cubic Co3Fe (Pm-3m, No. 221); r2SCAN; density of states within about 0.2 eV of the Fermi energy: 0.586 states/eV per atom; average Fermi velocity: 4.740 10⁵ m/s; near-EF spin polarization: -57.84 %; highest spin moment of any atom: 2.873 μ_B
orthorhombic TaVWN3 (Amm2, No. 38), at 6 gigapascals; LAK; density of states within about 0.2 eV of the Fermi energy: 0.411 states/eV per atom